Computed values

| Crystal | Symmetry | Case | Theory | Remark | Result |
|---|---|---|---|---|---|
| hexagonal VSi2 | P6222, No. 180 | interstitial phosphorus atom, under 1 bar each of PH3 and H2, if no compound forms | RPBE on rescaled r²SCAN geometries | not checked against measurements | log10 of the equilibrium concentration of dissolved P in atoms per host atom at 100 °C -53.7; log10 of the equilibrium concentration of dissolved P in atoms per host atom at 400 °C -29.8; log10 of the equilibrium concentration of dissolved P in atoms per host atom at 800 °C -18.6 |
| cubic Pt | Fm-3m, No. 225 | interstitial phosphorus atom, under 1 bar of P2, if no compound forms | r2SCAN | not checked against measurements; run without spin, though r2SCAN would give the crystal moments | log10 of the equilibrium concentration of dissolved P in atoms per host atom at 800 °C -3.0 |
| cubic Al | Fm-3m, No. 225 | vacancy-trapped phosphorus, vacancies in equilibrium, under 1 bar each of PH3 and H2, if no compound forms | r²SCAN+rVV10 on rescaled r²SCAN geometries | not checked against measurements; beyond the dilute limit, so only a formal value | log10 of the equilibrium concentration of dissolved P in atoms per host atom at 400 °C -0.6; log10 of the equilibrium concentration of dissolved P in atoms per host atom at 800 °C 0.8 |
| NiSi | Pnma | interstitial P, P takes a site of Si and pushes that atom out, under 1 bar of P2, if no compound forms | r²SCAN+rVV10 on rescaled r²SCAN geometries | not checked against measurements; the lowest interstitial has a host atom off its site, which may take a high barrier to reach; in the undisturbed crystal it would dissolve less, bind to vacancies much more strongly and perhaps move faster | log10 of the equilibrium concentration of dissolved P in atoms per host atom at 100 °C -27.3; log10 of the equilibrium concentration of dissolved P in atoms per host atom at 400 °C -17.1; log10 of the equilibrium concentration of dissolved P in atoms per host atom at 800 °C -12.4 |